HSE06 hybrid DFT predicts that PuRu2Si2 [I4/mmm] has a total magnetic moment per atom of 1.02 μB/atom.
HSE06 hybrid DFT predicts that Fe4CoPd2Ni [I4/mmm] has a total magnetic moment per atom of 1.97 μB/atom.
HSE06 hybrid DFT predicts that Co3Ni6Pd [P21/m] has a total magnetic moment per atom of 1.10 μB/atom.
r2SCAN meta-GGA gives Cs2I6Mn [Fm-3m] a total magnetic moment per atom of 0.33 μB/atom.
r2SCAN+rVV10 predicts that Ir2MoNi6Rh6W [I-42m] has a total magnetic moment per atom of 0.43 μB/atom.
r2SCAN meta-GGA predicts that a (100)-oriented surface of Co4MnNi4 [I4/mmm] (11.1 Å film) has a total magnetic moment per atom of 1.56 μB/atom.
r2SCAN+D3(BJ)-ATM predicts that the (101) surface of Mg2TiAu3 [P4/mmm] (6.0 Å film) has a total magnetic moment per atom of 0.20 μB/atom.
DFT (PBEsol) gives a (10-10)-oriented surface of Co3FeNi8 [P-31m] (11.0 Å film) a total magnetic moment per atom of 1.08 μB/atom.
r2SCAN meta-GGA gives a (010)-oriented surface of Co4Ni [Immm] (5.2 Å film) a total magnetic moment per atom of 1.68 μB/atom.
HSE06 hybrid DFT gives a (110)-oriented surface of Co4Zn [I4/m] (3.9 Å film) (remark: doubtful: the run may have ended in a false, metastable or unconverged electronic or spin state) a total magnetic moment per atom of 1.55 μB/atom.
HSE06 hybrid DFT predicts that a (11-20)-oriented surface of CrHfN3Ti [P3m1] (4.6 Å film) (remark: not the ground state; doubtful: the cells may be in different spin or electronic states, so their differences needn't come from the stated change) has a total magnetic moment per atom of 0.69 μB/atom.
HSE03 predicts that a (100)-oriented surface of tetragonal Heusler FeRh2Sn (6.1 Å film) has a total magnetic moment per atom of 1.05 μB/atom.
r2SCAN meta-GGA gives the (101) surface of Sc4TiIn5 [P4/mmm] (9.3 Å film) (remark: doubtful: two programs disagree under PBEsol) a total magnetic moment per atom of 0.18 μB/atom.
DFT (PBEsol) predicts that the (110) surface of Pt4Ni5 [C2/m] (10.0 Å film) has a total magnetic moment per atom of 0.59 μB/atom.
r2SCAN+rVV10 gives a (100)-oriented surface of FeHf4 [I4/m] (3.8 Å film) a total magnetic moment per atom of 0.29 μB/atom.
r2SCAN meta-GGA predicts that Co3Ni4V [I4/mmm] (remark: doubtful) has a total magnetic moment per atom of 0.81 μB/atom.